1. TaNbCN (Cm, #8), ordered Cm structure with 62% unlike-atom pairs: DFT-r2SCAN (remark: doubtful: it includes the strain energy of another functional's geometry) ΔE relative to the Cm ordered structure (75% unlike pairs) -2.138 meV/atom
2. Sn5Ge3 (Cm), Cm order with 62% unlike pairs: GFN1-xTB (tight binding) ΔE relative to the Cm ordered structure (75% unlike pairs) -38.78 meV/atom